We ran optPBE-vdW on the (11-20) surface of Ga3B2NP4 in R3m (6.9 Å film) (remark: doubtful: it includes the strain energy of another functional's geometry) and found that its surface energy is 0.74 J/m².

We ran r2SCAN+rVV10 on the (110) facet of Fe1 Pd1 Rh1 Zn1 in F-43m, #216 (6.3 Å slab) and found that its surface energy is 2.09 J/m².

We ran r2SCAN+rVV10 on the (001) surface of Cu2ZrS3 in C2/m (6.4 Å film) and found that its surface energy is 0.60 J/m².

We ran LDA on the (010) surface of Sc6GeTe5 in C2/m (18.3 Å film) (remark: doubtful: it includes the strain energy of another functional's geometry) and found that its surface energy is 0.81 J/m².

When the (100) facet of Br3 Cl1 Cs2 Hg1 in Immm, #71 (13.6 Å slab) is calculated with BEEF-vdW (remark: doubtful: it includes the strain energy of another functional's geometry), the surface energy is 0.17 J/m².

We ran HSE06 on the (110) surface of Y2NiIn in P4/mmm (12.0 Å film) (remark: doubtful: it includes the strain energy of another functional's geometry) and found that its surface energy is 1.02 J/m².

We ran HSE06 on the (110) surface of Au5Ag4Al in P4/mmm (8.3 Å film) (remark: doubtful: it includes the strain energy of another functional's geometry) and found that its surface energy is 0.88 J/m².

We ran HSE06 on the (010) facet of Co1 Mo1 Nb1 Ti1 in Imm2, #44 (4.3 Å slab) (remark: doubtful: it includes the strain energy of another functional's geometry) and found that its surface energy is 2.17 J/m².

When the (110) facet of Ru1 Ti2 W1 in P4/mmm, #123 (6.5 Å slab) is calculated with optB88-vdW (remark: doubtful: it includes the strain energy of another functional's geometry), the surface energy is 2.80 J/m².

When the (001) facet of Co1 V11 in Immm, #71 (18.4 Å slab) is calculated with r2SCAN, the surface energy is 2.91 J/m².

We ran r2SCAN on the (010) surface of Ga2MnWO8 in Cmmm (10.0 Å film) and found that its surface energy is 0.37 J/m².

When the (101) facet of Ga3 Ti5 in I4/mcm, #140 (8.9 Å slab) is calculated with HSE06 (remark: doubtful: it includes the strain energy of another functional's geometry), the surface energy is 1.86 J/m².

When the (100) facet of Ga1 Mn1 Ni2 in I4/mmm, #139 (3.7 Å slab) is calculated with MS0 (remark: doubtful: it includes the strain energy of another functional's geometry), the surface energy is 1.95 J/m².

We ran r2SCAN on the (101) surface of Ba2Ag in I4/mmm (11.7 Å film) and found that its surface energy is 0.54 J/m².

When the (100) facet of Cr1 P2 in C2/m, #12 (10.6 Å slab) is calculated with r2SCAN, the surface energy is 1.51 J/m².

We ran HSE06 on the (10-10) facet of Mg2 Ni1 Si1 in P6_3/mmc, #194 (7.1 Å slab) (remark: doubtful: it includes the strain energy of another functional's geometry) and found that its surface energy is 1.42 J/m².

We ran PBEsol+D3(BJ) on the (100) facet of K2NiF4-type Ca2SiO4 in I4/mmm, #139 (7.1 Å slab) (remark: doubtful: it includes the strain energy of another functional's geometry) and found that its surface energy is 1.69 J/m².

When the (10-10) surface of PtB in P-3m1 (8.0 Å film) is calculated with MS-B86bl (remark: doubtful: it includes the strain energy of another functional's geometry), the surface energy is 1.66 J/m².

When the (11-20) facet of Ge2 Mg1 Sr1 Zn2 in P-3m1, #164 (6.4 Å slab) is calculated with PET-OMat-S (machine-learned potential), the surface energy is 0.59 J/m².

We ran PBEsol on the (100) facet of I3 K2 Na1 in Immm, #71 (7.2 Å slab) and found that its surface energy is 0.21 J/m².

We ran r2SCAN+SOC on the (10-11) surface of Ca4Pt3 in R-3m (8.3 Å film) (remark: doubtful: it includes the strain energy of another functional's geometry) and found that its surface energy is 0.92 J/m².

We ran LDA on the (010) facet of Co2 Ni1 Si2 Ti1 in P2_1/m, #11 (7.3 Å slab) (remark: doubtful: it includes the strain energy of another functional's geometry) and found that its surface energy is 2.72 J/m².

We ran r2SCAN+rVV10 on the (110) facet of Co1 Rh1 Ti1 Zn1 in F-43m, #216 (10.4 Å slab) and found that its surface energy is 2.67 J/m².

We ran HSE06 on the (001) facet of K1 O6 Sc1 Ti2 in C2/c, #15 (5.9 Å slab) and found that its surface energy is 0.48 J/m².

When the (001) facet of Sc1 Ti3 in Pmmn, #59 (15.7 Å slab) is calculated with HISS (remark: doubtful: it includes the strain energy of another functional's geometry), the surface energy is 1.81 J/m².

When the (10-11) facet of P1 Sr2 in R-3m, #166 (11.2 Å slab) is calculated with optB88-vdW (remark: doubtful: it includes the strain energy of another functional's geometry), the surface energy is 0.54 J/m².

When the (110) facet of Cu3 Fe1 Zr4 in P4/mmm, #123 (9.0 Å slab) is calculated with r2SCAN (remark: doubtful), the surface energy is 1.71 J/m².

We ran PBEsol on the (001) facet of Co1 Ir1 in Pnma, #62 (10.3 Å slab) and found that its surface energy is 3.27 J/m².

When the (110) facet of C2 Hf1 N1 Ti2 in I4mm, #107 (8.8 Å slab) is calculated with HSE06 (remark: doubtful: it includes the strain energy of another functional's geometry), the surface energy is 1.45 J/m².

When the (100) facet of Cu1 O1 P1 Th1 in P4/nmm, #129 (5.8 Å slab) is calculated with MACE-MPA-0 (machine-learned potential), the surface energy is 1.36 J/m².

We ran r2SCAN on the (10-10) facet of Mg1 Y1 Zn1 in P-62m, #189 (12.9 Å slab) and found that its surface energy is 1.32 J/m².

When the (10-11) facet of As2 Mg2 Sr1 in P-3m1, #164 (13.5 Å slab) is calculated with PET-OMAD-S (machine-learned potential), the surface energy is 0.51 J/m².